Relaxed structures from a DFT study of these cases:
- the reaction Co(Me2amd)* + H(Me2amd)(g) → Co(Me2amd)2* + H* (on O) (Me2amd = N,N'-dimethylacetamidinate) at a top Co atom (originally bonded to 5 O) on bare CoO(100)
- the reaction Co(Me2amd)2* + 2 H* (on O) → Co vacancy holding 2 H + Co(Me2amd)2(g) (Me2amd = N,N'-dimethylacetamidinate) at a top Co atom (originally bonded to 5 O) on bare CoO(100)
- the reaction Co* + 2 H(Me2amd)(g) → Co vacancy holding 2 H + Co(Me2amd)2(g) (Me2amd = N,N'-dimethylacetamidinate) at a top Co atom (originally bonded to 5 O) on bare CoO(100)
- the etch reaction CoO(s) + 2 H(Me2amd)(g) → Co(Me2amd)2(g) + H2O(g) (Me2amd = N,N'-dimethylacetamidinate) of bulk CoO (Fm-3m)
- a top Co atom (originally bonded to 5 O) carrying 1 Me2amd (the surface has 1 H on its O atoms; Me2amd = N,N'-dimethylacetamidinate) on bare CoO(100)
- a top Co atom (originally bonded to 5 O) carrying 2 Me2amd (the surface has 2 H on its O atoms; Me2amd = N,N'-dimethylacetamidinate) on bare CoO(100)

They can include metastable forms and reference structures, such as a clean host or a free molecule. Learned potentials proposed many of the starting structures, and made any amorphous part.

A slab (C8Co64H20N4O64), relaxed in r2SCAN+rVV10 with the first 32 atoms held:
160
Lattice="11.9444 0 0 2.9861 11.9028 0 0 0 25" pbc="T T F"
Co 1.493 1.45 6.023
Co 4.479 1.45 6.024
Co 7.465 1.45 6.023
Co 10.451 1.45 6.024
O 2.986 2.96 6
O 5.972 2.96 6
O 8.958 2.96 6
O 11.944 2.96 6
Co 1.493 4.425 6.023
Co 4.479 4.425 6.024
Co 7.465 4.425 6.024
Co 10.452 4.425 6.024
O 2.986 5.935 6
O 5.972 5.935 6
O 8.958 5.935 6
O 11.944 5.935 6
Co 4.479 7.401 6.023
Co 7.465 7.401 6.024
Co 10.451 7.401 6.024
Co 13.438 7.401 6.024
O 2.986 8.911 6
O 5.972 8.911 6
O 8.958 8.911 6
O 11.944 8.911 6
Co 4.479 10.377 6.023
Co 7.465 10.377 6.024
Co 10.451 10.377 6.023
Co 13.438 10.377 6.024
O 2.986 11.887 6
O 5.972 11.887 6
O 8.958 11.887 6
O 11.944 11.887 6
Co 0.007 0.027 8.097
Co 2.983 0.026 8.099
Co 5.971 0.021 8.095
Co 8.96 0.027 8.089
O 1.495 1.514 8.13
O 4.476 1.511 8.124
O 7.454 1.512 8.108
O 10.457 1.515 8.116
Co 2.983 3 8.116
Co 5.962 3.002 8.103
Co 8.955 2.998 8.087
Co 11.947 3 8.118
O 1.477 4.484 8.134
O 4.473 4.478 8.115
O 7.461 4.489 8.109
O 10.461 4.502 8.119
Co 2.977 5.981 8.089
Co 5.963 5.969 8.09
Co 8.957 5.976 8.088
Co 11.96 5.984 8.128
O 4.485 7.476 8.105
O 7.462 7.469 8.106
O 10.463 7.463 8.126
O 13.425 7.475 8.132
Co 2.984 8.937 8.108
Co 5.965 8.948 8.102
Co 11.963 8.943 8.112
Co 8.965 8.952 8.086
O 4.478 10.438 8.122
O 7.462 10.438 8.116
O 10.464 10.435 8.118
O 13.449 10.442 8.116
O 3 6.004 10.133
O 2.986 0.01 10.209
O 5.971 0.034 10.201
O 8.947 0.03 10.188
O 11.941 0.016 10.207
Co 1.482 1.54 10.244
Co 4.473 1.535 10.229
Co 7.447 1.517 10.202
Co 10.455 1.533 10.219
O 8.922 2.97 10.172
O 11.933 3.013 10.245
O 5.959 3.051 10.223
Co 1.536 4.514 10.243
Co 4.418 4.523 10.236
Co 7.463 4.482 10.213
Co 10.458 4.483 10.191
O 5.97 5.982 10.186
O 8.943 5.973 10.173
Co 4.461 7.424 10.238
Co 7.48 7.493 10.185
Co 10.468 7.48 10.215
O 3.02 8.939 10.226
O 5.963 8.932 10.228
O 8.965 8.971 10.181
O 11.996 8.952 10.235
Co 4.488 10.446 10.224
Co 10.465 10.444 10.216
Co 7.466 10.451 10.21
Co 13.43 10.467 10.199
O 3 2.986 10.26
O 11.971 6.024 10.314
Co 13.492 7.423 10.352
O 1.482 4.391 12.24
O 10.309 4.53 12.212
Co 6.228 6.002 12.208
Co 2.904 9.165 12.239
Co 2.986 0.087 12.29
Co 5.972 0.061 12.298
Co 8.948 0.105 12.293
Co 11.925 0.105 12.296
O 1.471 1.451 12.332
O 4.503 1.51 12.328
O 7.463 1.514 12.341
O 10.414 1.563 12.327
Co 6.034 2.921 12.325
Co 8.983 3.039 12.283
O 4.753 4.502 12.316
Co 8.918 6.05 12.268
O 10.426 7.546 12.292
O 7.541 7.551 12.308
Co 8.99 9.031 12.29
Co 11.958 9.036 12.304
Co 6.041 9.095 12.314
O 4.467 10.445 12.349
O 7.479 10.494 12.338
O 10.451 10.472 12.317
O 13.396 10.578 12.334
O 7.521 4.482 12.352
Co 11.663 5.947 12.39
O 4.777 7.476 12.372
Co 2.911 2.984 12.49
Co 11.91 3.04 12.482
O 13.548 7.691 12.49
H 4.082 7.189 12.979
H 4.259 4.872 13.076
Co 1.928 5.91 13.323
N 12.082 5.801 14.406
N 3.218 3.197 14.507
N 11.81 3.476 14.49
H 11.811 7.862 14.469
H 2.662 1.205 14.642
H 11.386 1.449 14.629
N 3.393 5.506 14.624
H 3.408 7.573 14.922
H 4.332 1.494 15.135
C 11.927 4.625 15.099
C 3.316 1.907 15.169
C 3.567 4.28 15.172
C 11.875 7.03 15.171
C 11.63 2.278 15.296
C 3.783 6.67 15.414
H 4.872 6.785 15.501
H 10.939 7.015 15.739
H 0.591 2.005 15.849
H 12.696 7.256 15.865
H 10.805 2.37 16.011
H 2.985 1.931 16.213
H 3.361 6.665 16.425
C 4.19 4.181 16.544
C 11.917 4.69 16.608
H 4.665 3.216 16.695
H 4.939 4.956 16.69
H 12.316 3.775 17.04
H 10.898 4.813 16.988
H 12.503 5.53 16.975
H 3.434 4.311 17.325

A slab (C8Co64H20N4O64, net moment 2 μB), relaxed in r2SCAN+rVV10 with the first 32 atoms held:
160
Lattice="11.9444 0 0 2.9861 11.9028 0 0 0 25" pbc="T T F"
Co 1.493 1.45 6.023
Co 4.479 1.45 6.024
Co 7.465 1.45 6.023
Co 10.451 1.45 6.024
O 2.986 2.96 6
O 5.972 2.96 6
O 8.958 2.96 6
O 11.944 2.96 6
Co 1.493 4.425 6.023
Co 4.479 4.425 6.024
Co 7.465 4.425 6.024
Co 10.452 4.425 6.024
O 2.986 5.935 6
O 5.972 5.935 6
O 8.958 5.935 6
O 11.944 5.935 6
Co 4.479 7.401 6.023
Co 7.465 7.401 6.024
Co 10.451 7.401 6.024
Co 13.438 7.401 6.024
O 2.986 8.911 6
O 5.972 8.911 6
O 8.958 8.911 6
O 11.944 8.911 6
Co 4.479 10.377 6.023
Co 7.465 10.377 6.024
Co 10.451 10.377 6.023
Co 13.438 10.377 6.024
O 2.986 11.887 6
O 5.972 11.887 6
O 8.958 11.887 6
O 11.944 11.887 6
Co 2.976 0.022 8.091
Co 5.97 0.021 8.09
Co 8.962 0.024 8.096
Co 11.942 0.024 8.099
O 1.493 1.515 8.122
O 4.478 1.511 8.116
O 7.471 1.514 8.108
O 10.46 1.528 8.121
Co 2.984 3.005 8.102
Co 5.971 2.996 8.095
Co 8.968 3.002 8.094
Co 11.959 3.008 8.109
O 1.483 4.488 8.114
O 4.485 4.473 8.133
O 7.471 4.483 8.107
O 10.468 4.499 8.13
Co 2.979 5.973 8.095
Co 5.966 5.967 8.093
Co 8.964 5.974 8.088
Co 11.966 5.98 8.127
O 4.473 7.475 8.106
O 7.466 7.458 8.111
O 10.469 7.461 8.12
O 13.428 7.481 8.144
Co 2.972 8.945 8.122
Co 5.96 8.942 8.096
Co 8.953 8.948 8.084
Co 11.956 8.952 8.12
O 4.461 10.433 8.122
O 7.45 10.437 8.106
O 10.452 10.437 8.114
O 13.439 10.447 8.13
O 2.981 5.972 10.138
O 2.989 0.016 10.186
O 5.966 0.027 10.185
O 11.934 0.038 10.197
O 8.95 0.051 10.191
Co 1.497 1.521 10.231
Co 4.476 1.514 10.214
Co 7.47 1.514 10.208
Co 10.468 1.535 10.217
O 2.974 3.004 10.222
O 5.987 2.99 10.198
O 8.975 3.002 10.205
O 11.995 3.042 10.245
Co 7.484 4.483 10.195
Co 10.488 4.508 10.23
O 5.99 5.976 10.189
O 8.956 5.963 10.183
Co 4.432 7.42 10.208
Co 7.442 7.47 10.217
Co 10.446 7.489 10.185
O 5.93 8.924 10.204
O 8.917 8.955 10.168
O 11.935 8.978 10.248
Co 4.464 10.436 10.223
Co 7.446 10.447 10.195
Co 10.442 10.445 10.213
Co 13.418 10.449 10.249
Co 1.551 4.536 10.268
Co 4.462 4.525 10.266
O 11.975 5.989 10.313
Co 13.463 7.443 10.325
O 2.975 8.96 10.284
Co 8.939 6.048 12.247
O 10.28 7.537 12.231
Co 2.957 0.067 12.288
Co 5.975 0.073 12.284
Co 8.966 0.114 12.285
Co 11.944 0.096 12.284
O 1.472 1.492 12.312
O 4.475 1.455 12.339
O 7.496 1.54 12.344
O 10.452 1.603 12.345
Co 3.195 3 12.293
Co 6.103 2.987 12.28
Co 11.912 3.023 12.332
Co 9.019 3.08 12.298
O 10.513 4.537 12.335
Co 6.053 5.87 12.274
O 4.605 7.385 12.279
O 7.407 7.511 12.34
Co 6.011 9.041 12.265
Co 8.89 9.033 12.261
O 4.508 10.449 12.306
O 7.457 10.476 12.317
O 10.399 10.508 12.291
O 13.415 10.62 12.338
O 4.707 4.35 12.357
O 7.588 4.525 12.358
Co 11.768 6.19 12.427
O 13.333 7.629 12.389
Co 11.831 9.023 12.398
Co 2.903 9.068 12.373
O 1.626 4.287 12.478
H 3.859 6.951 12.721
H 1.9 5.082 12.959
H 4.143 4.992 14.388
N 11.931 6.459 14.51
Co 13.486 7.689 14.502
N 11.808 8.748 14.49
N 3.051 8.945 14.538
H 12.163 10.776 14.678
H 14.388 10.922 14.685
H 12.481 4.474 14.776
N 3.2 6.797 14.904
H 4.173 10.696 14.923
C 3.836 7.937 15.019
C 11.528 7.597 15.143
C 3.189 10.265 15.136
H 5.648 9.048 15.158
C 11.625 9.998 15.218
H 10.568 10.283 15.229
H 10.834 4.829 15.279
C 11.858 5.218 15.275
C 3.74 5.508 15.271
H 5.853 7.297 15.313
C 5.209 8.139 15.57
H 2.936 4.892 15.679
H 4.525 5.587 16.029
H 12.003 9.959 16.245
H 3.029 10.251 16.222
H 12.207 5.328 16.307
C 10.836 7.568 16.476
H 10.21 6.68 16.553
H 10.213 8.451 16.598
H 5.186 8.238 16.66
H 11.55 7.543 17.303

A slab (C8Co64H20N4O64, net moment 2 μB), relaxed in r2SCAN+rVV10 with the first 32 atoms held:
160
Lattice="11.9444 0 0 2.9861 11.9028 0 0 0 25" pbc="T T F"
Co 1.493 1.45 6.023
Co 4.479 1.45 6.024
Co 7.465 1.45 6.023
Co 10.451 1.45 6.024
O 2.986 2.96 6
O 5.972 2.96 6
O 8.958 2.96 6
O 11.944 2.96 6
Co 1.493 4.425 6.023
Co 4.479 4.425 6.024
Co 7.465 4.425 6.024
Co 10.452 4.425 6.024
O 2.986 5.935 6
O 5.972 5.935 6
O 8.958 5.935 6
O 11.944 5.935 6
Co 4.479 7.401 6.023
Co 7.465 7.401 6.024
Co 10.451 7.401 6.024
Co 13.438 7.401 6.024
O 2.986 8.911 6
O 5.972 8.911 6
O 8.958 8.911 6
O 11.944 8.911 6
Co 4.479 10.377 6.023
Co 7.465 10.377 6.024
Co 10.451 10.377 6.023
Co 13.438 10.377 6.024
O 2.986 11.887 6
O 5.972 11.887 6
O 8.958 11.887 6
O 11.944 11.887 6
Co 2.976 0.02 8.093
Co 5.969 0.018 8.092
Co 8.96 0.023 8.093
Co 11.944 0.025 8.096
O 1.494 1.517 8.119
O 4.479 1.509 8.118
O 7.466 1.515 8.107
O 10.458 1.527 8.118
Co 2.986 3.004 8.099
Co 5.971 2.997 8.096
Co 8.964 3.002 8.093
Co 11.956 3.007 8.105
O 1.484 4.488 8.112
O 4.487 4.473 8.134
O 7.468 4.487 8.112
O 10.467 4.497 8.124
Co 2.985 5.977 8.093
Co 5.963 5.972 8.1
Co 8.963 5.975 8.087
Co 11.964 5.981 8.12
O 4.475 7.476 8.115
O 7.461 7.459 8.116
O 10.466 7.458 8.119
O 13.431 7.48 8.138
Co 2.979 8.943 8.126
Co 5.957 8.941 8.107
Co 8.954 8.948 8.083
Co 11.955 8.951 8.112
O 4.464 10.433 8.127
O 7.449 10.435 8.11
O 10.45 10.439 8.11
O 13.446 10.446 8.127
O 2.991 5.982 10.137
O 2.985 0.018 10.192
O 5.962 0.021 10.192
O 11.934 0.042 10.193
O 8.939 0.051 10.182
Co 1.493 1.525 10.224
Co 4.474 1.513 10.216
Co 7.464 1.514 10.206
Co 10.461 1.532 10.213
O 2.974 3.002 10.215
O 5.987 2.99 10.198
O 8.968 2.997 10.201
O 11.986 3.043 10.238
Co 7.481 4.489 10.204
Co 10.482 4.503 10.221
O 5.986 5.986 10.206
O 8.968 5.957 10.178
Co 7.449 7.47 10.217
Co 10.458 7.487 10.192
O 5.931 8.93 10.225
O 8.934 8.954 10.164
O 11.939 8.982 10.221
Co 4.463 10.438 10.231
Co 7.442 10.439 10.202
Co 10.444 10.444 10.214
Co 13.418 10.446 10.235
Co 1.556 4.538 10.25
Co 4.46 4.525 10.268
O 11.976 5.99 10.298
Co 4.433 7.422 10.266
Co 13.467 7.446 10.316
O 2.978 8.955 10.301
Co 8.944 6.061 12.245
O 10.328 7.539 12.247
Co 2.947 0.072 12.286
Co 5.972 0.066 12.286
Co 8.956 0.112 12.275
Co 11.946 0.107 12.275
O 4.468 1.449 12.337
O 1.473 1.539 12.312
O 7.49 1.539 12.348
O 10.449 1.587 12.336
Co 3.172 3.006 12.289
Co 6.088 2.984 12.281
Co 11.914 3.024 12.321
Co 9.004 3.078 12.292
O 4.689 4.337 12.349
O 10.504 4.522 12.32
Co 6.016 5.865 12.292
O 7.466 7.5 12.314
Co 6.01 9.041 12.314
Co 8.889 9.018 12.252
O 4.476 10.489 12.324
O 7.446 10.462 12.32
O 10.399 10.494 12.309
O 13.386 10.595 12.298
O 1.618 4.376 12.436
O 7.576 4.531 12.356
Co 11.818 6.133 12.4
O 4.687 7.458 12.38
O 13.283 7.635 12.388
Co 11.857 9.039 12.377
Co 2.927 9.071 12.391
H 2.015 5.161 12.847
H 4.063 7.104 13.068
H 3.317 4.621 14.544
N 3.192 6.693 14.537
Co 13.369 7.603 14.466
N 2.886 8.929 14.491
H 14.168 10.887 14.504
N 11.873 6.316 14.563
N 11.655 8.506 14.714
H 12.526 4.366 14.845
H 10.776 4.542 14.92
H 10.15 9.979 14.869
C 11.092 7.338 14.99
H 11.798 10.554 15.008
C 11.723 5.014 15.2
C 3.475 5.45 15.234
C 3.273 7.848 15.232
C 2.783 10.219 15.161
C 11.134 9.736 15.282
H 3.778 10.646 15.32
H 9.324 6.224 15.405
H 4.527 5.405 15.54
H 9.123 7.986 15.472
C 9.797 7.16 15.703
H 2.847 5.296 16.122
H 14.201 10.166 16.12
H 11.786 5.079 16.293
H 11.066 9.687 16.376
C 3.807 7.956 16.627
H 4.884 8.145 16.569
H 9.943 7.136 16.788
H 3.661 7.034 17.183
H 3.36 8.78 17.178

A slab (C8Co64H20N4O64, net moment 2 μB), relaxed in r2SCAN+rVV10 with the first 32 atoms held:
160
Lattice="11.9444 0 0 2.9861 11.9028 0 0 0 25" pbc="T T F"
Co 1.493 1.45 6.023
Co 4.479 1.45 6.024
Co 7.465 1.45 6.023
Co 10.451 1.45 6.024
O 2.986 2.96 6
O 5.972 2.96 6
O 8.958 2.96 6
O 11.944 2.96 6
Co 1.493 4.425 6.023
Co 4.479 4.425 6.024
Co 7.465 4.425 6.024
Co 10.452 4.425 6.024
O 2.986 5.935 6
O 5.972 5.935 6
O 8.958 5.935 6
O 11.944 5.935 6
Co 4.479 7.401 6.023
Co 7.465 7.401 6.024
Co 10.451 7.401 6.024
Co 13.438 7.401 6.024
O 2.986 8.911 6
O 5.972 8.911 6
O 8.958 8.911 6
O 11.944 8.911 6
Co 4.479 10.377 6.023
Co 7.465 10.377 6.024
Co 10.451 10.377 6.023
Co 13.438 10.377 6.024
O 2.986 11.887 6
O 5.972 11.887 6
O 8.958 11.887 6
O 11.944 11.887 6
Co 2.976 0.02 8.093
Co 5.969 0.018 8.092
Co 8.96 0.023 8.092
Co 11.944 0.025 8.096
O 1.494 1.516 8.12
O 4.478 1.509 8.118
O 7.466 1.514 8.107
O 10.458 1.527 8.118
Co 2.986 3.004 8.099
Co 5.971 2.997 8.096
Co 8.964 3.002 8.093
Co 11.956 3.007 8.105
O 1.484 4.489 8.113
O 4.487 4.474 8.134
O 7.468 4.487 8.112
O 10.467 4.497 8.125
Co 2.985 5.977 8.093
Co 5.963 5.971 8.1
Co 8.963 5.975 8.087
Co 11.964 5.981 8.12
O 4.475 7.476 8.115
O 7.461 7.459 8.116
O 10.466 7.458 8.119
O 13.431 7.48 8.138
Co 2.979 8.942 8.126
Co 5.957 8.941 8.107
Co 8.954 8.948 8.083
Co 11.956 8.951 8.112
O 4.464 10.433 8.127
O 7.449 10.435 8.111
O 10.451 10.438 8.111
O 13.446 10.446 8.127
O 2.991 5.983 10.137
O 2.985 0.018 10.193
O 5.962 0.02 10.193
O 11.934 0.041 10.193
O 8.939 0.05 10.183
Co 1.493 1.525 10.224
Co 4.475 1.513 10.215
Co 7.464 1.514 10.206
Co 10.461 1.532 10.212
O 2.975 3.001 10.215
O 5.987 2.99 10.199
O 8.968 2.996 10.202
O 11.986 3.043 10.238
Co 7.481 4.489 10.203
Co 10.482 4.503 10.22
O 5.986 5.987 10.206
O 8.968 5.958 10.179
Co 7.449 7.469 10.217
Co 10.459 7.487 10.191
O 5.931 8.931 10.225
O 8.934 8.954 10.165
O 11.939 8.982 10.221
Co 4.463 10.437 10.231
Co 7.442 10.439 10.202
Co 10.444 10.444 10.213
Co 13.419 10.446 10.235
Co 1.556 4.538 10.25
Co 4.46 4.526 10.267
O 11.977 5.99 10.299
Co 4.433 7.422 10.264
Co 13.467 7.445 10.316
O 2.979 8.954 10.301
Co 8.944 6.06 12.244
O 10.328 7.54 12.247
Co 2.946 0.073 12.286
Co 5.972 0.067 12.286
Co 8.956 0.112 12.274
Co 11.946 0.106 12.275
O 4.467 1.448 12.338
O 1.473 1.537 12.313
O 7.489 1.539 12.349
O 10.449 1.586 12.337
Co 3.174 3.006 12.289
Co 6.089 2.984 12.28
Co 11.914 3.024 12.321
Co 9.005 3.077 12.291
O 4.69 4.338 12.35
O 10.504 4.522 12.321
Co 6.017 5.865 12.292
O 7.465 7.5 12.315
Co 6.01 9.04 12.314
Co 8.889 9.019 12.251
O 4.477 10.488 12.324
O 7.446 10.461 12.32
O 10.4 10.493 12.309
O 13.386 10.594 12.298
O 1.619 4.374 12.437
O 7.577 4.531 12.357
Co 11.817 6.133 12.4
O 4.685 7.458 12.378
O 13.282 7.635 12.389
Co 11.857 9.039 12.377
Co 2.927 9.07 12.39
H 2.013 5.159 12.849
H 4.062 7.103 13.066
H 3.32 4.62 14.543
N 3.192 6.692 14.536
Co 13.37 7.602 14.466
N 2.887 8.927 14.491
H 14.164 10.884 14.504
N 11.873 6.315 14.563
N 11.655 8.506 14.714
H 12.531 4.368 14.849
H 10.78 4.537 14.914
H 10.146 9.974 14.87
C 11.092 7.337 14.989
H 11.794 10.555 15.007
C 11.724 5.013 15.2
C 3.477 5.449 15.233
C 3.275 7.847 15.23
C 2.782 10.217 15.16
C 11.132 9.734 15.282
H 3.777 10.647 15.317
H 9.344 6.205 15.448
H 9.107 7.964 15.419
H 4.528 5.406 15.539
C 9.795 7.165 15.7
H 2.85 5.295 16.121
H 14.203 10.164 16.121
H 11.781 5.078 16.293
H 11.064 9.685 16.375
C 3.812 7.952 16.625
H 4.894 8.108 16.564
H 9.93 7.204 16.786
H 3.64 7.038 17.189
H 3.39 8.793 17.169
